We ran DFT-r2SCAN on Ti5AgZn6 in Immm, no. 71 and found that its fractional change in magnetic moment per fractional change in volume is 1.18 and its bulk modulus −V(∂P/∂V) is 112 GPa.
We ran DFT-r2SCAN on La3Rh3Ga8 in C2/m, no. 12 and found that its La 5d orbital occupancy per atom is 2.2, its La 5d-band center vs. E_F (occupied states) is -2.74 eV, its La 4f orbital occupancy per atom is 0.2, its La 4f-band center vs. E_F (occupied states) is -1.62 eV, its Rh 4d orbital occupancy per atom is 8.3 and its Rh 4d-band center vs. E_F (occupied states) is -2.40 eV.
We ran DFT-r2SCAN on Ca8Cu2Zn in Cm, no. 8 and found that its (ρλ)_max (worst transport axis) is 36.7 ×10⁻¹⁶ Ω m².
When Ca4Pd3 in R-3m, no. 166 is calculated with DFT-r2SCAN, the lightness (L*) is 83, the CIELAB a* (+ red, − green) is -3, the yellowness (b*) is 13 and the colour coordinate C* (CIELAB) is 13.
When C4H5AgN4O3 in P21, no. 4 is calculated with r2SCAN+rVV10 shifted to the HSE06 gap, the refractive index at 589 nm for light polarized almost perpendicular to the bc plane is 1.66, the refractive index at 589 nm at 6° to the c axis is 1.94 and the refractive index along the b axis at 589 nm is 2.06.
We ran r2SCAN shifted to the HSE06 gap on Ag4ClF3 in Pmmn, no. 59 and found that its refractive index in the long-wavelength limit is 1.97, its ε_∞ is 3.90, its refractive index at 589 nm is 2.04, its long-wavelength birefringence is 0.010, its double refraction for 589 nm light is 0.010 and its direct absorption edge (α = 1 μm⁻¹) is 3.45 eV.
We ran r2SCAN+rVV10 on C24H16Cl2CuN2O4 in P-1 and found that its local magnetic moment on N is 0.05 μ_B and its local magnetic moment on Cu is 0.64 μ_B.
When RbBaNpS4 in I4mm, no. 107 is calculated with r2SCAN+rVV10, the valence-band hole effective mass within the ab plane is 3.1 m_0 and the hole effective mass along [001] is 24 m_0.
We ran DFT-r2SCAN on MgPd7Si2 in I4/mmm, no. 139 and found that its lightness (L*) is 82, its CIELAB a* (+ red, − green) is 0.00, its yellowness (b*) is 5 and its colour coordinate C* (CIELAB) is 5.
We ran DFT-r2SCAN on the 193Ir Mössbauer spectrum of La4IrIn2 in C2/m, no. 12 and found that its isomeric shift of iridium referred to Ir metal is 3.32 mm/s.
When CaZr4S8 in C2/m, no. 12 is calculated with DFT-r2SCAN, the R(450 nm) is 35 %, the R(550 nm) is 25 %, the R(633 nm) is 18 % and the R(650 nm) is 17 %.
We ran DFT-r2SCAN on NaLaPd2In4 in Amm2, no. 38 and found that its lightness (L*) is 78, its CIELAB a* (+ red, − green) is 0.00, its yellowness (b*) is -1 and its colour coordinate C* (CIELAB) is 1.
We ran r2SCAN+rVV10 on C32H24Cl2Cu2N4O6 in P-1 and found that its average QTAIM atomic volume of N is 12.6 Å³, its average QTAIM atomic volume of H is 5.5 Å³, its average QTAIM atomic volume of Cu is 10.8 Å³, its average QTAIM atomic volume of C is 9.7 Å³, its average QTAIM atomic volume of O is 16.6 Å³ and its average QTAIM atomic volume of Cl is 33.6 Å³.
We ran r2SCAN+rVV10 on KMnSb in P4/nmm, no. 129 and found that its incompressibility is 28 GPa.
When TiZn2Si in P4/mmm, no. 123 is calculated with DFT-r2SCAN, the Drude plasma frequency is 5.22 eV, the rms band velocity at the Fermi level is 7.56 ×10⁵ m/s, the ρλ is 14.6 ×10⁻¹⁶ Ω m², the smallest principal plasma frequency is 4.47 eV, the largest principal plasma frequency is 5.56 eV and the ρλ product along the best axis is 13.1 ×10⁻¹⁶ Ω m².
We ran r2SCAN+U shifted to the HSE06 gap on KSrTiF6 in Imma, no. 74 and found that its direct absorption edge (α = 1 μm⁻¹) is 5.37 eV, its computed absorption threshold measured from the band-gap energy is 2.11 eV, its direct absorption edge (α = 10 μm⁻¹) is 7.89 eV, its α at 589 nm (direct transitions only) is 0.00 per μm and its ideal PCE at 0.5 μm absorber thickness (direct transitions only) is 0.2 %.
When Cs4CdSb2Cl12 in R-3m is calculated with r2SCAN+rVV10, the zz component of the Cd electric-field-gradient tensor in its principal axis system is -0.72 ×10²¹ V/m², the quadrupole asymmetry parameter for cadmium is 0.00, the zz component of the Sb electric-field-gradient tensor in its principal axis system is -7.56 ×10²¹ V/m², the quadrupole asymmetry parameter for antimony is 0.00, the Sb quadrupolar coupling magnitude is 99.3 MHz and the frequency of the uppermost Sb NQR line is 29.8 MHz.
When BaAg2In in R-3m, no. 166 is calculated with DFT-r2SCAN, the R(450 nm) is 36 %, the R(550 nm) is 61 %, the R(633 nm) is 61 % and the R(650 nm) is 62 %.
When Y3Cu3Ga in C2/m, no. 12 is calculated with DFT-r2SCAN, the volume-specific absorption cross-section σ_abs/V of a small sphere in H₂O (400–700 nm) is 29 μm²/μm³ and the volume-specific absorption cross-section σ_abs/V of a small sphere in H₂O (700–1350 nm) is 5.2 μm²/μm³.
When manganese silicide in P21/c, no. 14 is calculated with DFT-r2SCAN, the saturation magnetic polarisation J_s is 0.96 T and the spin polarization at E_F is -72 %. Measurements on MnSi (B20, P213) find a saturation magnetisation of 0.205 T (bulk).
We ran r2SCAN+rVV10 on ZrSeS in P3m1 and found that its Zr 4d orbital occupancy per atom is 2.6, its Se 4p orbital occupancy per atom is 4.5, its occupied Se 4p band center relative to the valence band maximum is -2.14 eV, its S 3p orbital occupancy per atom is 4.6 and its occupied S 3p band center relative to the valence band maximum is -2.82 eV.
We ran DFT-r2SCAN on Fr4RbHg3F12 in Im-3m and found that its minimum Hg–F interatomic distance is 2.10 Å, its minimum Rb–F interatomic distance is 2.62 Å and its minimum Fr–F interatomic distance is 3.33 Å.
When VFe5Rh6 in P2/m, no. 10 is calculated with DFT-r2SCAN, the volume per atom is 13.4 Å^3/atom.
We ran DFT-HSE06 on CsRbCu2Se2 in P21/m, no. 11 and found that its computed E_g is 2.62 eV.